DFT results

monoclinic AlCuSSe (space group Cc), (010) face, d_slab = 7.6 Å by hybrid DFT (HSE06) => ionisation energy 6.3 eV
Cu2Ga6As3PTe4 (space group Fmm2) by DFT (r2SCAN) => E_f -0.4 eV/atom